Calculated properties

## hydroxylated (001) face of monoclinic-phase HfO2 bearing 7.6 bridging OH groups per square nanometer, Hf atom (in C2H6HfN; bonded to N, and to 4 O of the surface) of the adsorbed product of the step O-H* + (O)2Hf(NMe2)2* → (O)3Hf(NMe2)* + HNMe2 (earlier: Hf(NMe2)4 binds at O-H and loses NMe2 as HNMe2, then the grafted group loses NMe2 as HNMe2 to another O-H), surface concentration Γ = 0.95 nm⁻²
PBEsol ΔSCF on r2SCAN+rVV10 geometries results
remark: its lab check passed, but had no case like this; its calibration, in a metal, may not carry over; the product may have lower forms; less sure for a transition metal in a compound
Hf 4f7/2 BE (vs. E_vac of the adsorbate-free surface, one-point calibration to experiment): 20.14 eV